With LDA, we obtain for Si2GeC (#115) (remark: doubtful: it includes the strain energy of another functional's geometry) an energy of mixing from SiC and SiGe in the F-43m structure of 421.5 meV/atom.